First-principles data

r2SCAN ΔSCF on r2SCAN+rVV10 geometries predicts that a Hf atom (in HfI3; bonded to 3 I, and to 3 F of the surface) of reacted HfI4 (split into HfI3 (on F) and I (on Hf)) on fluorinated (-111) facet of m-HfO2 (θ_F = 18.3 nm⁻²) (adsorbed at a surface density of 0.76 × 10¹⁴ per cm²) (remark: its lab check passed, but had no case like this; the surface is metastable, as it has a lower form; its calibration, in a metal, may not carry over; other products may be lower; less sure for a transition metal in a compound) has a core-level Hf 4f7/2 binding energy (from the vacuum level of the adsorbate-free surface, calibrated to one measured line) of 23.07 eV.